Computed values

unsupported (110) nanosheet comprising 6 cationic layers of m-HfO₂ (P21/c), bare by one-shot HSE06 on r²SCAN+rVV10 orbitals and geometries (remark: not checked against measurements) → surface energy per unit area (mean of both faces) 1.50 J m-2, E − E(bulk monoclinic P21/c) 593.1 meV per cation
a free-standing (100) film of 5 cation layers cut from monoclinic (P21/c) Hf0.5Zr0.5O2, Hf and Zr in alternate planes, bare by HSE06 on r²SCAN+rVV10 geometries (remark: not checked against measurements) → surface energy per unit area (mean of both faces) 1.93 J m-2, E − E(bulk monoclinic P21/c) 661.5 meV per cation, magnitude of the vacuum-level offset between the two faces 0.25 eV
free-standing (01-11) film of 8 cation layers cut from hexagonal (P-3m1) La2O3, indexed on a 3.9 × 3.9 × 6.1 Å cell, bare by r²SCAN+rVV10 (remark: not checked against measurements) → surface energy per unit area (mean of both faces) 0.93 J m-2, energy relative to the bulk hexagonal (P-3m1) phase 198.9 meV per cation, magnitude of the vacuum-level offset between the two faces 0.00 eV
a free-standing (101) film of 4 cation layers cut from anatase (I41/amd) TiO2, 2×1 cell, with 2 × (O added as a peroxide) on each face per 39 Å² cell by r²SCAN+rVV10 (remark: not checked against measurements) → surface energy per unit area (mean of both faces, relative to the crystal and free O2 at 0 K) 1.37 J m-2, adsorption energy per O atom as peroxide, relative to the bare film and O₂ (negative if favorable) 0.636 eV, magnitude of the vacuum-level offset between the two faces 0.01 eV, Δ(E_vac − E_VBM) relative to the bare film (bulk VBM, mean of the two faces) -0.06 eV
polar o-phase (Pca21) ZrO₂ (100) film with 6 layers of metal ions and vacuum on both sides, polar axis c, with 1 NH3 taken up on each face per 26 Å² cell by r²SCAN on r²SCAN+rVV10 geometries (remark: not checked against measurements) → surface energy per unit area (mean of both faces, relative to the crystal and free NH3 at 0 K) 0.85 J m-2, energy with respect to the bulk monoclinic (P21/c) phase and isolated NH₃ at 0 K 278.2 meV per cation, bulk energy difference ΔE, parent phase minus monoclinic (P21/c) phase 50.0 meV per cation, average adsorption energy E_ads per NH₃ molecule, referenced to the clean slab (negative if favourable) -1.048 eV
a free-standing (101) film of 6 cation layers cut from rutile (P42/mnm) SnO2, with 1 HCl taken up on each face per 27 Å² cell by r²SCAN on r²SCAN+rVV10 geometries (remark: not checked against measurements) → surface energy per unit area (mean of both faces, relative to the crystal and free HCl at 0 K) 0.51 J m-2, E − E(bulk P42/mnm rutile + free HCl) at 0 K 143.0 meV per cation, average adsorption energy E_ads per HCl molecule, referenced to the clean slab (negative if favourable) -2.066 eV
5-cation-layer free-standing (001) slab of α-PbO₂-structured GeO₂ (Pbcn), indexed on a 4.3 × 5.3 × 4.8 Å cell, bare by LDA on r²SCAN+rVV10 geometries (remark: not checked against measurements) → surface energy per unit area (mean of both faces) 1.56 J m-2, energy relative to bulk rutile (P42/mnm) 536.7 meV per cation, energy of the parent bulk crystal relative to bulk rutile (P42/mnm) 91.3 meV per cation, magnitude of the vacuum-level offset between the two faces 0.00 eV
nickel monosilicide (NiSi) (Pnma, #62), (001) slab, outer planes as cut: Si/Si/Ni/Ni at depths of 0.0/0.9/1.5/2.2 Å, axes: 5.2 × 3.4 × 5.6 Å by RPBE//rev-vdW-DF2 (remark: not checked against measurements) → surface energy per unit area (at mid-range chemical potentials) 1.70 J m-2